Calculations on a C atom (in C5H7O2; bonded to 3 H and C; one of 2 alike) of reacted acetylacetone (enol) (split into C5H7O2 (on Zr) and H (on O)) on pristine (-111) facet of m-ZrO2 (adsorption density 0.75 nm⁻²) with r2SCAN ΔSCF on r2SCAN+rVV10 geometries (remark: not checked against measurements; other products may be lower) yield a C 1s core-level shift relative to C bonded to 3 H and C in gas-phase Hacac, averaged over 2 such atoms of -0.92 eV, an initial-state part of the C 1s shift (relative to C bonded to 3 H and C in gaseous Hacac, a mean over 2 such atoms) of 0.29 eV and a final-state (screening) part of the C 1s shift (relative to C bonded to 3 H and C in gaseous Hacac, a mean over 2 such atoms) of -1.21 eV.
Calculations on a C atom (in C4H10AlO; bonded to H, O and 2 C) of the adsorbed product of the step AlMe2(OiPr) → AlMe(OiPr)* + Me* on clean (111) surface of platinum (adsorption density 0.94 nm⁻²) with PBEsol ΔSCF on r2SCAN+rVV10 geometries (remark: not checked against measurements; the program warned about the relaxation's electronic state; the product may have lower forms) yield a core-level C 1s binding-energy shift (relative to C bonded to H, O and 2 C in gaseous AlMe2(OiPr), after adding the adsorbate-free surface's work function) of -0.68 eV.
Calculations on a C atom (bonded to 3 H and In; one of 3 alike) of intact adsorbed InMe3 on β-Si3N4(0001) surface with 6.0 OH and 6.0 NH groups per nm² (adsorption density 0.67 nm⁻²) with r2SCAN ΔSCF on r2SCAN+rVV10 geometries (remark: not checked against measurements; the surface is metastable, as it has a lower form) yield a ΔBE(C 1s) vs. C bonded to 3 H and In in InMe3(g) of -0.60 eV, an initial-state component of the C 1s core-level shift (CLS) with respect to C bonded to 3 H and In in the free InMe3 molecule of 0.31 eV and a ΔE_FS(C 1s) relative to C bonded to 3 H and In in gaseous InMe3 of -0.91 eV.
With PBEsol ΔSCF on r2SCAN+rVV10 geometries, we obtain for a C atom (bonded to 3 H and C; 2.1 Å above the adsorbate-free surface's top heavy atom; one of 2 alike) of intact adsorbed SiH3(NiPr2) on pristine (-111) facet of m-HfO2 (adsorption density 0.76 nm⁻²) (remark: not checked against measurements; at best metastable, as a reacted form is lower) a ΔBE(C 1s) vs. C bonded to 3 H and C in SiH3(NiPr2)(g) of -0.38 eV.
Calculations on a C atom (bonded to 3 H and Al; C-Al 1.95 Å) of intact adsorbed AlMe2(OiPr) on dehydrated amorphous SiO2 with strained, exposed Si sites and 1.4 free OH/nm² (adsorption density 0.69 nm⁻²) with r2SCAN ΔSCF on r2SCAN+rVV10 geometries (remark: not checked against measurements; one small patch, and a learned potential made the glass; the surface is metastable, as it has a lower form; at best metastable, as a reacted form is lower) yield a core-level C 1s binding-energy shift (relative to C bonded to 3 H and Al in gaseous AlMe2(OiPr), 1.95 Å from its heavy neighbour) of -0.04 eV, an initial-state part of the C 1s shift (relative to C bonded to 3 H and Al in gaseous AlMe2(OiPr), 1.95 Å from its heavy neighbour) of 0.57 eV and a final-state (screening) part of the C 1s shift (relative to C bonded to 3 H and Al in gaseous AlMe2(OiPr), 1.95 Å from its heavy neighbour) of -0.61 eV.
Calculations on a defect pair of an Al atom occupying a Si lattice site and antisite C on the Si sublattice in 4H-carborundum (4H polytype, charge -1, on the Si site with 4 C at 1.88 to 1.89 Å, atom: C with 4 C at 1.63 to 1.69 Å, part of the defect) with HSE06 ΔSCF on r2SCAN geometries (remark: such values missed their lab check) yield a C 1s core-level shift with respect to the site-averaged pristine bulk value of 3.00 eV.
With PBEsol ΔSCF on r2SCAN+rVV10 geometries, we obtain for a C atom (in C2H6In; bonded to 3 H and In; C-In 2.14 Å) of the adsorbed product of the step O-H* + InMe3 → O-InMe2* + CH4 on amorphous Al2O3 with 7.2 OH groups/nm² (adsorption density 0.90 nm⁻²) (remark: not checked against measurements; one small patch, and a learned potential made the glass; the surface is metastable, as it has a lower form; the product may have lower forms) a ΔBE(C 1s) vs. C bonded to 3 H and In in InMe3(g) of -0.60 eV.
Calculations on a C atom (in C2H4; bonded to 2 H and C, and to Al of the surface; one of 2 alike) of the adsorbed product of the step Et* → CH2=CH2* + H* (earlier: Et is adsorbed alone) on clean (111) surface of aluminum (adsorption density 0.91 nm⁻²) with r2SCAN ΔSCF on r2SCAN+rVV10 geometries (remark: not checked against measurements; the product may have lower forms) yield a work-function-corrected C 1s BE shift (adsorbate-free surface Φ added) relative to C bonded to 3 H and C in gas-phase C2H6 of -3.60 eV, a C 1s core-level shift in the initial-state approximation (referenced to C bonded to 3 H and C in gas-phase C2H6, with the pre-adsorption work function added) of -0.01 eV and a final-state term of the C 1s CLS (ref. C bound to 3 H and C in C2H6 gas, adsorbate-free surface WF added) of -3.59 eV.
With r2SCAN ΔSCF on r2SCAN+rVV10 geometries, we obtain for a C atom (bonded to 2 H and 2 C; one of 2 alike) of intact adsorbed BuOH on hydroxylated anatase TiO2(001), with 4.7 terminal OH per nm² (coverage 0.78 per nm²) (remark: not checked against measurements; the real surface's full reconstruction is left out) a core-level C 1s binding-energy shift (relative to C bonded to 2 H and 2 C in gaseous BuOH, a mean over 2 such atoms) of -0.11 eV, an initial-state part of the C 1s shift (relative to C bonded to 2 H and 2 C in gaseous BuOH, a mean over 2 such atoms) of 0.97 eV and a final-state (screening) part of the C 1s shift (relative to C bonded to 2 H and 2 C in gaseous BuOH, a mean over 2 such atoms) of -1.08 eV.
With RPBE ΔSCF on r2SCAN+rVV10 geometries, we obtain for a C atom (in C2H6Al; bonded to 3 H and Al) of the adsorbed product of the step AlMe3 → AlMe2* + Me* on clean (111) surface of palladium (adsorption density 0.95 nm⁻²) (remark: not checked against measurements; the product may have lower forms) a vacuum-referenced C 1s BE shift (adsorbate-free substrate's work function added) from the vapor-phase AlMe3 value for C with bonds to 3 H and Al of -0.99 eV.
Calculations on a C atom (bonded to 2 O and C) of gaseous acetic acid (AcOH) (isolated molecule) with all-electron r2SCAN ΔSCF on r2SCAN+rVV10 geometries yield a C 1s CLS relative to C coordinated to 4 H in an isolated CH4 molecule of 4.37 eV.
With PBEsol ΔSCF on r2SCAN+rVV10 geometries, we obtain for a C atom (in C4H9O; bonded to O and 3 C) of reacted Hf(OtBu)4 (split into C12H27HfO3 (on O) and C4H9O (on Mo)) on Mo(110), with half a layer of O in threefold hollows (2×1) (coverage 0.55 per nm²) (remark: not checked against measurements; other products may be lower) a core-level C 1s binding-energy shift (relative to C bonded to O and 3 C in gaseous Hf(OtBu)4, after adding the adsorbate-free surface's work function) of -0.61 eV.